Simulation summary

When the surface reaction AlH(CH3)2_ad → Al(CH3)2_ad + H_ad on Al-terminated Al3Ta(110) in the presence of 5.7 coadsorbed I per nm² (supercell area of 1.4 nm²) is calculated with harmonic transition-state theory on optB88-vdW//rev-vdW-DF2 (remark: the same calculation in rev-vdW-DF2 missed its lab check on clean surfaces' barriers; an adsorbed state may be short-lived), the log₁₀ of the forward rate constant kf (s⁻¹) at 200 °C is 7.8, the log₁₀ of the forward rate constant kf (s⁻¹) at 300 °C is 8.6, the log₁₀ of the forward rate constant kf (s⁻¹) at 400 °C is 9.1 and the log10 kb (s⁻¹ per site, unit coverages) at 300 °C is 4.6. We ran harmonic transition-state theory on optB88-vdW//rev-vdW-DF2 on cyclo[CH(CH2CH3)CH2CH2CH2CH2]* → cyclo[C(CH2CH3)CH2CH2CH2CH2]* + H* on Co/Si-terminated CoSi2(110) (remark: the same calculation in rev-vdW-DF2 missed its lab check on barriers) and found that its log₁₀ of the forward rate constant kf (s⁻¹) at 200 °C is -0.8, its log₁₀ of the forward rate constant kf (s⁻¹) at 300 °C is 1.6, its log₁₀ of the forward rate constant kf (s⁻¹) at 400 °C is 3.2, its log10 kb (s⁻¹ per site, unit coverages) at 300 °C is 5.4 and its log10 of the reaction probability per incident gas molecule at 300 °C is -8.7.